First-principles data

PBEsol gives Pb4S2SeTe (P3m1) a lowest optical phonon at the zone centre (negative if imaginary) of 23.93 cm⁻¹.
HSE06 predicts that Ag2NiGeSe4 (I-4) (spins ferromagnetic) (remark: doubtful) has a calculated band gap of 0.93 eV.
PBEsol gives Mg2GaN (R-3m) (remark: without LO-TO splitting) a highest zone-center phonon frequency of 517 cm-1.
PET-OMat-S (machine-learned potential) gives Fe3NiN4 (P-43m) a bulk modulus of 260 GPa.
PET-OMat-S (machine-learned potential) predicts that NaLaNiCuAs2 (P-6m2) (+1.6% biaxial strain in the (0001) plane, other dimensions held) has an energy relative to the unstrained cell of 6.058 meV/atom and a mean in-plane stress, positive in tension of 2.821 GPa.
PET-OMat-S (machine-learned potential) predicts that LaNiCu2 (R3m) has a shear modulus (Hill average) of 25.61 GPa, a Young's modulus (Hill average) of 69.27 GPa, an elastic constant C11 of 137.7 GPa, an elastic constant C12 of 65.33 GPa, an elastic constant C13 of 51.17 GPa and an elastic constant C33 of 104.8 GPa.
PBEsol predicts that GdTe2 (P4/nmm) (+2% uniaxial strain along [001], other dimensions held) (remark: doubtful) has a density of states within about 0.2 eV of the Fermi level of 1.017 states/eV per atom.
HSE06+D3 predicts that IBr3 (P-1) has a calculated smallest direct gap of 2.343 eV and a hole mass (harmonic mean over directions) of 2.019 m_e.
SCAN predicts that W2RuCo2Si4 (P3m1) (remark: doubtful: it includes the strain energy of another functional's geometry) has a formation energy of -0.23 eV/atom.
r2SCAN gives TaPCl (Cm) (+1% biaxial strain in the (001) plane) a density of states within about 0.2 eV of the Fermi level of 0.254 states/eV per atom.
HSE06 gives RbLiWO4 (P31c) a density of 4.301 g/cm³, a mean distance to the nearest neighbour of 1.964 Å, a lattice constant a of 5.608 Å, a lattice constant c of 9.647 Å and a mean distance from the W site to its 4 nearest neighbours of 1.779 Å.
PBEsol predicts that ordered CoAl0.5In0.5 (P-3m1) has a volume of 13.0 Å³/atom.
HISS+SOC predicts that Mg3NbAu4 (P4/mmm) (+1% biaxial strain in the (001) plane) (remark: doubtful: the k-mesh, or the interpolation on it, may be too coarse) has a density of states within about 0.2 eV of the Fermi level of 0.337 states/eV per atom.
r2SCAN predicts that KAsNb2O6 (Amm2) (at 6 GPa) has a lattice constant a of 8.122 Å, a lattice constant b of 5.577 Å, a lattice constant c of 5.631 Å, a density of 5.154 g/cm³, a mean distance to the nearest neighbour of 2.002 Å and a mean distance from the Nb site to its 6 nearest neighbours of 2.004 Å.
PBEsol gives PdNi4Ag (F-43m) a formation energy of 0.11 eV/atom.
r2SCAN+D3(BJ)+SOC predicts that Hf5NbC3 (P31m) has a volume of 15.7 Å³/atom.
r2SCAN+D3(BJ) gives Ti3VC3N (R3m) a calculated band gap of 0.00 eV.
r2SCAN gives YBiO4 (I41/amd) (-2.4% biaxial strain in the (001) plane, other dimensions held) a hole mass (harmonic mean over directions) of 0.777 m_e, an energy relative to the unstrained cell of 15.86 meV/atom and a mean in-plane stress, positive in tension of -6.767 GPa.
PBEsol gives NbCu2Al (P4/mmm) a lowest optical phonon at the zone centre (negative if imaginary) of 149.0 cm⁻¹.
LDA predicts that ZrInAl2 (P4/mmm) has a formation energy of -0.37 eV/atom.
PBEsol+DMFT gives La2Co (R-3m) a largest lasting moment of a d shell in the paramagnet of 0.039 μB, a largest instantaneous moment of a d shell of 1.382 μB and a mass enhancement of the quasiparticles of 1.044.
MACE-MPA-0 (machine-learned potential) predicts that Hg3ZnTe4 (Pc) has a transverse speed of sound in a polycrystal of 1.473 km/s and an elastic Debye temperature of 149.9 K.
PBEsol predicts that InGaSbAs (Pm) has a volume of 28.4 Å³/atom.
r2SCAN predicts that Zn3Cd2S2Te3 (Cm) has a volume of 27.1 Å³/atom.